rev-vdW-DF2 predicts that monoclinic P2V (C2/m) (remark: not checked against measurements) has a ΔGf(200 °C) in the harmonic approximation, relative to solid V and black P of -0.620 eV atom⁻¹, a ΔGf(300 °C) in the harmonic approximation, relative to solid V and black P of -0.613 eV atom⁻¹ and a ΔGf(400 °C) in the harmonic approximation, relative to solid V and black P of -0.605 eV atom⁻¹. optB88-vdW//r2SCAN+rVV10 gives the reaction Mo(CO)6 → Mo(CO)6* (between the inhibitors) at a full inhibitor layer of (dimethylamino)trimethylsilane (bound by SiMe3(NMe2) → SiC5H14N* + ½ H2; 2.0 per nm²) on bare Mo(110) (1.54 nm² cell) (remark: not checked against measurements; other bonds change too; the inhibitors move aside, over an unknown barrier) a ΔE_rxn (separated reactants → adsorbed products) of -2.92 eV. LAK with a full core hole on r2SCAN geometries predicts that an O atom (neighbours In at 2.11 Å (which has 5 O), In at 2.14 Å (6 O), In at 2.18 Å (6 O), In at 2.31 Å (4 O); 2.59 Å from the defect) at an O vacancy (charge 0; the missing O was bonded to 4 In; nearest metals In at 1.9 Å, In at 2.0 Å, In at 2.6 Å, In at 2.6 Å and In at 3.6 Å) in amorphous phase of In-Ga-Zn-O with 3:1:1 cation stoichiometry (spectrum broadened by 1 eV, photon energies calibrated using the experimental ZnO peak) (remark: not checked against measurements; a learned potential made the glass) has an O K-edge XAS peak cross-section (1st of 3 peaks) of 1.05 Mb, an O K-edge absorption cross section at the 2nd of 3 peaks of 0.63 Mb and a photoabsorption cross-section σ at the 3rd of 3 O K-edge peaks of 0.67 Mb. RPBE-D3(0) on r2SCAN+rVV10 geometries gives one H2 molecule on free-standing graphene with a divacancy (remark: r2SCAN+rVV10 missed its lab check on the few such cases measured; bonds of the sheet break open; one such state, which may not be the lowest) an energy relative to the free gas (dissociated and chemisorbed) of -2.00 eV. r2SCAN+rVV10 gives a surface O atom (bonded to H and Si, and to Al of the adsorbate; 3.4 Å below the adsorbate-free surface's top heavy atom) beside intact adsorbed AlMe2Cl on α-cristobalite SiO2(101) surface with 2.4 OSi(CH3)3 and 2.4 OH groups per nm² (coverage = 0.61/nm2) (remark: one of several forms of this termination) a bond length d(O-H) of 0.97 Å, a bond length d(O-Si) of 1.69 Å and an O–Al bond length to the adsorbate of 1.96 Å. scalar-relativistic r2SCAN gives a two-atom system of uncharged V and Sb in free space (ΔE = E_pair − ΣE_atom, lowest electronic state identified) (remark: not checked against measurements) an interaction energy at a separation of 0.6 Å of 1061.2 eV, an interaction energy at a separation of 0.7 Å of 613.1 eV, an interaction energy at a separation of 0.8 Å of 379.8 eV and an interaction energy at a separation of 0.9 Å of 248.4 eV. transition-state theory on rev-vdW-DF2//r2SCAN+rVV10 gives the reaction O-H* + HfI4 → O-HfI3* + HI at a full inhibitor layer of acetylacetone (enol) (bound by Hacac + OH* → C5H7O2* + H2O; 3.3 per nm²), less one molecule per cell, on amorphous HfO2 surface bearing 6.7 OH groups per nm² (surface cell area 1.19 nm², p = 10 Pa) (remark: not checked against measurements; an unconfirmed saddle; one patch of a glass that a learned potential made; the separated products may be too high; with estimated vibrations) a common logarithm of the net per-site reaction rate in s⁻¹ at 150 °C, competition from other reactions ignored of -3.2, a common logarithm of the net per-site reaction rate in s⁻¹ at 250 °C, competition from other reactions ignored of -3.0 and a common logarithm of the net per-site reaction rate in s⁻¹ at 350 °C, competition from other reactions ignored of -2.7. transition-state theory with Eckart tunneling on PW6B95-D3(BJ)//ωB97X-D3(BJ) gives the gas-phase ligand exchange MoF6 + BCl3 → MoClF5 + BCl2F (remark: not checked against measurements) a log₁₀ of the second-order rate constant (cm³ molecule⁻¹ s⁻¹) in the infinite-pressure limit at 100 °C of -23.5, a log₁₀ of the second-order rate constant (cm³ molecule⁻¹ s⁻¹) in the infinite-pressure limit at 200 °C of -21.5, a log₁₀ of the second-order rate constant (cm³ molecule⁻¹ s⁻¹) in the infinite-pressure limit at 300 °C of -20.2 and a log₁₀ of the second-order rate constant (cm³ molecule⁻¹ s⁻¹) in the infinite-pressure limit at 400 °C of -19.3. r2SCAN+rVV10 with HSE06 band edges predicts that S-site As (As_S) in tungstenite (S2W) (P63/mmc) (atoms exchanged with reservoirs of the pure elements) (remark: not checked against measurements) has a formation energy with the Fermi level at midgap of 1.47 eV and a most stable charge state with the Fermi level at midgap of -1 e. PBEsol ΔSCF on r2SCAN+rVV10 geometries gives a C atom (bonded to H, 2 C and Co; one of 5 alike) of intact adsorbed CoCp(CO)2 on Ir(111) with a quarter monolayer of O adsorbed at fcc hollows in a (2×2) pattern (coverage = 0.98/nm2) (remark: its lab check passed, but had no case like this; partly dissociated, with a bond stretched by over 18%; at best metastable, as a reacted form is lower; a bond of the surface opens) a C 1s core-electron binding energy (CEBE) from EF on a scale anchored to one measured line of 284.09 eV. PBEsol ΔSCF on HSE06 geometries predicts that a Sn atom (bonded to 6 O at 2.04 to 2.09 Å; 6.5 Å into the rutile SnO2 from the interface) in a stack of amorphous SiO2 on rutile SnO2(101) (remark: atoms' shifts narrowly missed their lab check; one small model of the interface) has a core-level Sn 3d binding-energy shift (relative to the mean line inside the rutile SnO2) of -0.09 eV, an initial-state part of the Sn 3d shift (relative to the mean line inside the rutile SnO2) of -0.09 eV and a final-state (screening) part of the Sn 3d shift (relative to the mean line inside the rutile SnO2) of 0.00 eV. transition-state theory on r2SCAN+rVV10 gives the reaction [C2H3O2]* + WF6 → F* + [C2H3O2]WF5 at a full inhibitor layer of acetic acid (bound by AcOH + NH2* → C2H3O2* + NH3; 4.3 per nm²) on amorphous Si3N4 with 4.3 NH2 and 4.3 NH per nm² (1.16 nm² cell, gas at 10 Pa) (remark: not checked against measurements; a higher saddle may lie on the way; from a constrained structure, not a true saddle; its edge-sharing tetrahedra may be unusually reactive; one patch of a glass that a learned potential made; the by-product is still bonded; the slab has a lower form; with estimated vibrations) a common logarithm of the net per-site reaction rate in s⁻¹ at 250 °C, competition from other reactions ignored of -9.3, a common logarithm of the net per-site reaction rate in s⁻¹ at 400 °C, competition from other reactions ignored of -7.3 and a common logarithm of the net per-site reaction rate in s⁻¹ at 550 °C, competition from other reactions ignored of -6.0. optB88-vdW//r2SCAN+rVV10 gives a full inhibitor layer of pyrrole (bound by pyrrole + OH* → C4H4N* + H2O) on amorphous Al2O3 surface bearing 7.2 OH groups per nm² (1.11 nm² supercell, coverage of 2.7 molecules/nm²) (remark: r2SCAN+rVV10 missed its lab check on layers' densities and losses; one patch of a glass that a learned potential made; sensitive to the site; the slab has a lower form; this layer may not form) a mean ΔEr per molecule of 0.12 eV and a reaction energy for refilling the vacancy left by the most weakly bound molecule of 0.14 eV. r2SCAN+rVV10 predicts that SiMe3(OH) adsorbed on bare anatase TiO2(101) (coverage 0.86 per nm², intact) has a shortest O_ads–Ti_surf bond distance of 2.20 Å, a shortest hydrogen bond (O-H···O), adsorbate H to acceptor of 2.29 Å, a maximum change in Si–O bond length upon adsorption of 0.045 Å, a maximum change in Si–C bond length upon adsorption of -0.014 Å and a maximum change in O–H bond length upon adsorption of 0.013 Å. r2SCAN with spin–orbit coupling + Boltzmann transport with a constant relaxation time predicts that L12 LaTl3 (r2SCAN-relaxed structure) (remark: the same calculation in r2SCAN missed its lab check on Hall coefficients for a constant mean free path; the mean Hall coefficient's sign depends on the scattering that is assumed) has a low-field Hall coefficient R0 at T = 295 K of -4.81 ×10⁻¹⁰ m³/C. r2SCAN+rVV10 gives the ligand transfer O* + Hacnac → O-H* + acnac* (acnac = 4-iminopent-2-en-2-olate), which hands acnac to a top Zn atom (originally bonded to 3 O) on clean w-ZnO(10-10) (surface unit cell of 1.34 nm²) a zero-point correction to the activation barrier from the adsorbed state of -0.14 eV, a ZPE correction to ETS (referenced to separated reactants) of -0.11 eV, a ZPE correction to the adsorption energy before reaction of 0.03 eV and a zero-point energy correction to the reaction energy, from separated reactants to product of -0.02 eV.